Calculated properties

bare Cu(111), surface Cu atom (bonded to H and 9 Cu; level with the adsorbate-free surface's top heavy atom; one of 2 alike) beside the adsorbed product of the step SiH4 → SiH3* + H*, coverage 1.14 per nm² by RPBE ΔSCF on r2SCAN+rVV10 geometries (remark: its lab check passed, but had no case like this; the product may have lower forms) → BE(Cu 2p3/2) relative to the Fermi edge with single-line experimental calibration 932.73 eV, Cu 2p3/2 core-level shift with respect to the substrate line -0.08 eV